monoclinic Mn5Sc2 (space group C2, no. 5); r²SCAN (remark: the magnetic order is undecided); largest local moment 4.05 Bohr magnetons; μ_0M_s 0.00 T; Fermi-level spin polarization magnitude 0.00 %; min(E_non-FM) − EFM -223 meV per magnetic atom
orthorhombic NiW2Ti (space group Pmma, no. 51); r²SCAN; density ρ 13.49 g/cm3; formation energy with respect to competing phases 19 meV/atom; cohesive energy 6.52 eV atom⁻¹; density of states at the Fermi energy 0.44 per eV per atom
monoclinic MnVY2C3 (space group C2/m, no. 12); r²SCAN; enthalpy of formation -0.43 eV atom⁻¹
K2Mg3SiAs4 (space group C222); HSE; calculated band gap Eg 1.59 eV
monoclinic Sc4BN5 (space group P2_1/c, no. 14); r²SCAN; cell volume per atom 10.8 Å³ per atom
InNb3O6 (space group Pnma); r²SCAN; density ρ 6.86 g/cm3; formation energy with respect to competing phases 42 meV/atom; cohesive energy 6.35 eV atom⁻¹
trigonal Ag3B2 (space group P-3, no. 147); r²SCAN; cell volume per atom 13.2 Å³ per atom
Cr5Ge (space group P4/nmm); r²SCAN; enthalpy of formation 0.02 eV atom⁻¹
CoNiGe (space group Pnma), double counting: fixed, bands: r2scan, kelvin: 600; r2SCAN+DMFT at 600 K with a fixed double counting, paramagnetic; Eg (DMFT, paramagnetic) 0.0 eV; largest long-lived local moment along one axis in paramagnetic DMFT 0.36 Bohr magnetons; maximum DMFT instantaneous local moment √⟨m_z²⟩ 1.43 Bohr magnetons
stumpflite (PtSb), without spin polarization; r2SCAN+rVV10; density ρ 12.74 g/cm3; cohesive energy 4.88 eV atom⁻¹; density of states at the Fermi energy 0.423 per eV per atom
K4LiSn2N3 (space group P212121); r²SCAN; calculated min. direct gap 0.36 eV
hexagonal Fe3Zn2N3 (space group P6_3/mmc, no. 194); r²SCAN; largest local moment 2.93 Bohr magnetons; μ_0M_s 0.00 T; Fermi-level spin polarization magnitude 0.00 %; min(E_non-FM) − EFM -5.4 meV per magnetic atom